Sc5NiAg4 [P4/mmm] by DFT-PBEsol => ΔH$_f$ -0.3 eV atom⁻¹
tetragonal FeAu$_5$Ag$_2$ [I4/mmm, tetragonal] by SevenNet-0 (machine-learned potential) => ΔH$_f$ 0.1 eV atom⁻¹
alpha-ThSi2-type LaSi$_2$ [I4$_1$/amd, tetragonal] by DFT-PBEsol => ΔH$_f$ -0.7 eV atom⁻¹; vs observed: formation enthalpy = -44.4 kcal/mol (298 K)
SnSe2 [Pa-3] by SevenNet-l3i5 (machine-learned potential) (remark: doubtful: it includes the strain energy of another functional's geometry) => ΔH$_f$ -0.2 eV atom⁻¹; vs observed: SnSe2 (P-3m1): formation enthalpy = -124.7 kJ/mol (298 K)
rhombohedral BaB$_2$PbO$_6$ [R$\bar{3}$, rhombohedral] by DFT-PBEsol => ΔH$_f$ -2.2 eV atom⁻¹
tetragonal Au$_2$GaAsSe$_4$ [I$\bar{4}$, tetragonal] by DFT-PBEsol => ΔH$_f$ 0.0 eV atom⁻¹
trigonal ScTlTe$_2$O$_8$ [P$\bar{3}$m1, trigonal] by DFT-PBEsol => ΔH$_f$ -1.4 eV atom⁻¹
GeSn3S7Se [R3m] by DFT-HSE06 (remark: doubtful: it includes the strain energy of another functional's geometry) => ΔH$_f$ -0.3 eV atom⁻¹